[r2SCAN+rVV10] BiScSe3 (space group No. 62): E_b (hydrogenic donor) = 11.3 meV, hydrogenic donor radius = 25.5 Å, static dielectric constant for point-charge screening = 25.1
[r2SCAN] NaRhBi (space group No. 62): magnetic moment per atom = 0.00 Bohr magnetons per atom
[r2SCAN] Hf3NiGe3 (space group C2/m), (10-1) surface, no spin: work function Φ = 3.84 eV
[r2SCAN] Ag2CdO4 (space group No. 141): volume = 14.4 Å³/atom
[r2SCAN] HfTiSb (space group I4/mmm), (116) surface: work function Φ = 3.82 eV
[r2SCAN] Pt15Sc16VO56 (space group No. 166) (remark: the magnetic order is undecided): magnetic moment per atom = 0.01 Bohr magnetons per atom
[r2SCAN] LaNiGe2 (space group No. 63): volumetric mass density = 7.36 g/cm3, signed distance to the hull of all other phases (positive above) = -47 meV/atom, cohesion energy = 4.90 eV per atom, Fermi-level density of states = 0.45 per eV per atom
[r2SCAN] Ta6CN2 (2-1-12) surface (space group No. 162): work function Φ = 3.88 eV
[r2SCAN] Hf15NbO32 (space group No. 1): volume = 9.9 Å³/atom
[r2SCAN] Sr2VCl6 (space group P21/c), (10-2) surface: ionization energy = 4.94 eV
[r2SCAN+rVV10] PdGa3(NO2)4(NO3)16 (20-1) surface (space group No. 5) (remark: perhaps lowered by a distortion): surface energy = 0.27 J/m2
[DD-r2SCANH with spin-orbit coupling] ZnInAsTe (space group No. 160): energy by which the lowest direct gap exceeds the band gap with the DD-r2SCANH functional = 0.00 eV
[r2SCAN] PtGe32Si31 (110) surface (space group No. 215): surface energy = 1.34 J/m2
[r2SCAN+rVV10] Cs2CaCl4 (space group No. 139): E_form = -2.58 eV per atom
[r2SCAN] Li2CuGa3 (space group P3m1), (0001) surface, slab: large: NH3 adsorption energy using the regularized-restored SCAN (r²SCAN) functional = -0.66 eV
[r2SCAN+rVV10] MnP-type IrSi (space group Pnma): shear elastic modulus = 100 GPa, modulus of elasticity = 264 GPa